First-principles data

formula	symmetry	functional	field gradient Vzz (Al) [×10²¹ V/m²]	field gradient's asymmetry (Al)	quadrupole coupling size (Al) [MHz]	highest NQR line (Al) [MHz]
CaAl	I4/mmm	DFT (r2SCAN)	0.38	0.56	1.34	0.381